Computed values

Formula & Space group & Case & Functional & Remark & Result \\
\hline
Pd3Al4Ge & R3m & - & the RPA on the rivals' mixture (on r2SCAN's orbitals) & - & energy relative to the competing phase assemblage in the random-phase approximation 76 meV/atom \\
ZrGa2Ge & Amm2 & (117) surface & r²SCAN & - & E_surf 1.3 J m-2 \\
Tc3CO & P-3m1 & - & r²SCAN & - & mass density 9.17 g cm⁻³; signed distance to the hull of all other phases (positive above) 20 meV/atom; atomisation energy per atom 6.38 eV atom⁻¹; density of states at the Fermi energy 0.19 per eV per atom \\
BaMn(SO4)2 & P321 & - & r2SCAN+U & - & E_form -2.2 eV atom⁻¹ \\
Yb4Mg2Sb2S3 & P-3m1 & (01-13) surface plane & r2SCAN+rVV10 & - & E_surf 0.6 J m-2 \\
HfAs2O5 & Pbcn & - & r²SCAN & - & mean atomic volume 14 Å³/atom \\
Zn4Ga7O4N7HF & Pmn2_1 & - & HSE06+D3 & - & magnetic moment 0.0 Bohr magnetons per atom \\
Ca3B2N4 & Pm-3m & - & r²SCAN & - & bulk modulus B 89 GPa \\
U2Pt2Sn & P42/mnm & - & r²SCAN & the magnetic order is undecided & largest site-resolved magnetic moment 2.17 Bohr magnetons; magnetisation μ_0M 0.01 T; absolute spin polarisation at the Fermi level 24 %; ferromagnetic stabilization energy relative to the lowest competing magnetic order -7 meV per magnetic atom \\
Li2Sb(AsF6)F6 & R-3 & - & r2SCAN+rVV10 & - & mean atomic volume 12 Å³/atom \\
WRh2Zn & Fm-3m & - & r²SCAN & - & mass density 13.23 g cm⁻³; signed distance to the hull of all other phases (positive above) 242 meV/atom; atomisation energy per atom 5.19 eV atom⁻¹; density of states at the Fermi energy 1.09 per eV per atom \\
La5Zn2O2 & Ima2 & - & r2SCAN+rVV10 & - & mean atomic volume 26 Å³/atom \\
Ti9O17 & P-1 & - & r²SCAN & - & bulk modulus B 206 GPa \\
CoGa2 & P4/mmm & (100) surface, slab: large & the study of adsorption in BEEF-vdW (on RPBE's structures) & - & BEEF-vdW ensemble spread of the H* binding energy 0.09 eV; BEEF-vdW ensemble spread of the S* binding energy 0.23 eV; σ_BEEF-vdW(ΔE_ads(H) − ΔE_ads(S)) 0.20 eV \\
Cs3GdSc2O6 & C2/m & - & HSE06 & - & computed energy gap 3.6 eV \\
Yb2HfTa2C5 & R-3m & - & r²SCAN & the magnetic order is undecided & magnetic moment 0.0 Bohr magnetons per atom \\
V2W & P-3m1 & (02-21) surface plane & r²SCAN & - & work function Φ 4.2 eV \\
Mg2Sc2O5 & Pbam & - & r²SCAN & - & E_form -3.4 eV atom⁻¹ \\
KBeSb & P4/nmm & - & HSE06 & - & computed smallest direct gap 0.60 eV \\
RbGaSe3 & R-3 & - & r2SCAN+rVV10 & - & magnetic moment 0.0 Bohr magnetons per atom \\
CaLaAsTe & P4/mmm & - & PBEsol & - & E_form -1.5 eV atom⁻¹ \\
BeSi4O9 & Ccc2 & - & PBE0 & - & mean atomic volume 13 Å³/atom \\
Y2O2Te & I4/mmm & (001) surface & r2SCAN+D4 & - & ionization potential 6.1 eV \\
MoGeSi & Pnma & - & r²SCAN & - & magnetic moment 0.0 Bohr magnetons per atom \\
Ga32As8P23N & P-42m & - & r2SCANh & - & E_form -0.5 eV atom⁻¹ \\
Pt11Ge6 & P-4m2 & - & PBEsol & - & mean atomic volume 17 Å³/atom \\
Ca6Ni2Zn3As6 & P-62m & - & r2SCAN+rVV10 & - & mean atomic volume 21 Å³/atom \\
Ti2ReBe & Pmma & (001) surface & PBEsol & - & E_surf 2.1 J m-2 \\
Rb7Er6IrS14 & R-3 & (3-1-24) surface plane & r²SCAN & 4f levels left out & ionization potential 3.8 eV \\
ScCoGa & Pnma & - & r²SCAN & - & shear elastic modulus 47 GPa; elastic modulus (E) 121 GPa \\
AgZnBeAlTe4 & I-4 & - & r2SCAN+rVV10 & - & bulk modulus B 54 GPa \\
HfGe7O16 & Fmmm & - & r²SCAN & - & E_form -2.0 eV atom⁻¹ \\